Simulation summary

Crystal & Space group & System & Theory & Remark & Result \\
\hline
Si & Fd-3m & ordered alloy with Be on 1 of 16 Si sites, neutral Si15Be cell of symmetry F-43m, in tension along [111], other stresses relaxed & r2SCAN & - & ε_trans along [1-10] at ε_axial = +1% -0.2 %; ε_trans along [1-10] at ε_axial = +2.5% -0.6 %; ε_trans along [1-10] at ε_axial = +5% -1.3 %; ε_trans along [1-10] at ε_axial = +7.5% -1.8 %; ε_trans along [1-10] at ε_axial = +10% -2.1 %; ε_trans along [1-10] at ε_axial = +12.5% -2.4 % \\
InP (indium phosphide) & #216 & pulled along [100] under a steady isostatic pressure of 8 GPa, otherwise free to deform, stress and strain zeroed after pressurization & r2SCAN & past the first instability in r2SCAN & ε_trans along [010] at ε_axial = +33.8% -10.6 %; ε_trans along [010] at ε_axial = +35% -11.3 % \\